formula & symmetry & system & theory & remark & result \\
\hline
Cr3CuN & Pm-3m & - & DFT-r2SCAN & - & computed band gap 0.0 eV \\
CoTe$_{2}$(110) surface & Pa$\bar{3}$ & film 4.4 angstroms in thickness & DFT-PBE & - & work function 4.6 eV \\
GeSiO$_{4}$(001) surface & P$\bar{4}$2$_{1}$m & film 11.2 angstroms in thickness & DFT (LDA) & - & computed band gap 0.9 eV \\
TaNbWSe5S & Cm & - & DFT (LDA) & doubtful: it includes the strain energy of another functional's geometry & energy of mixing from TaNbWS6 and TaNbWSe6 in the Cm structure -4.580 meV/atom \\